With r²SCAN+rVV10 on r²SCAN geometries, we obtain for the recoil ejection of GeF from the surface of initially clean Ge(100)-p(2×2) (asymmetric dimers) with 12.5 F/nm² added (outward normal kick, whole GeF moiety, anchored by 2 Ge-Ge and 2 Ge-F back-bonds, Ge 1.73 Å below the highest atom, 1.28 nm² cell, 0 K) (remark: the same calculation in r2SCAN missed its lab check on differences between elements' cohesive energies) an energy required to fully detach neutral GeF without re-optimisation of either fragment of 5.37 eV. With DFT (r2SCAN), we obtain for the recoil ejection of SiH2 from the surface of initially clean asymmetric-dimer Si(100)-p(2×2) with HBr added to a coverage of 5.1 × 10¹⁴ cm⁻² (SiH2 group with 2 Si–Si bonds to the solid and its Si at 2.05 Å below the outermost atom, launched as a whole along the outward normal, 1.18 nm² surface cell, T = 0 K) (remark: this method missed its lab check on differences between elements' cohesive energies) an energy required to fully detach neutral SiH2 without re-optimisation of either fragment of 5.16 eV. With RPBE on r²SCAN geometries, we obtain for the recoil ejection of AlF from the surface of F/Al(110) at a coverage of 13.3 atoms/nm² (outward normal recoil on the AlF moiety as a whole, bridging ligands shared with neighbours included, surface coordination 1 Al-Al/5 Al-F/1 F-Al, Al 2.37 Å down from the highest atom, 0.90 nm² surface cell, 0 K) (remark: the same calculation in r2SCAN missed its lab check on differences between elements' cohesive energies) an energy required to fully detach neutral AlF without re-optimisation of either fragment of 6.00 eV. Calculations on the recoil ejection of Al from the surface of AlN(0001) with an F to top-Al ratio of 3:4 (outward normal recoil of Al (3 Al-N, 2 Al-F surface bonds, depth 1.69 Å below the top atom), cell area 1.00 nm², 0 K) with DFT (r2SCAN) (remark: not checked against measurements) yield a rigid dissociation energy for loss of neutral Al (no atoms relaxed) of 13.52 eV. With DFT (r2SCAN), we obtain for the recoil ejection of Al(OH) from the surface of reconstructed a-Al2O3 surface with OH (whole Al(OH) group kicked along the outward surface normal, 3 Al–O bonds to the surface, group's Al atom 1.63 Å below the topmost atom, 1.11 nm² cell, 0 K) (remark: not checked against measurements; a learned potential made the glass) an energy required to fully detach neutral Al(OH) without re-optimisation of either fragment of 12.03 eV. Calculations on the recoil ejection of W from the surface of H/W(110) at a coverage of 10.6 atoms/nm² (outward normal kick, W site with 10 W-W and 3 W-H bonds to the surface, 1.06 Å down from the uppermost atom, 0.85 nm² surface cell at 0 K) with PBEsol on r²SCAN geometries (remark: the same calculation in r2SCAN missed its lab check on differences between elements' cohesive energies; the free atom's calculated spin isn't the real one's) yield a rigid dissociation energy for loss of neutral W (no atoms relaxed) of 11.65 eV. With r²SCAN+rVV10 on r²SCAN geometries, we obtain for the recoil ejection of MoCl5 from the surface of monolayer of MoS2, then modified (added Cl: 8.6 per nm²) (kick along the outward normal to the group MoCl5 as a whole, which has 1 Mo-S bond to the surface and whose Mo lies 1.66 Å below the highest atom, 1.40 nm² cell at 0 K) (remark: not checked against measurements) an energy required to fully detach neutral MoCl5 without re-optimisation of either fragment of 2.41 eV. Calculations on the recoil ejection of Cl from the surface of Si0.5Ge0.5(100)-(2×1), with one H on each dimer atom, then modified (added HCl: 3.3 per nm²) (kick along the outward normal to the Cl atom, which has 1 Cl-Si bond to the surface and is outermost, 1.22 nm² cell at 0 K) with DFT (r2SCAN) (remark: not checked against measurements) yield a rigid dissociation energy for loss of neutral Cl (no atoms relaxed) of 4.44 eV.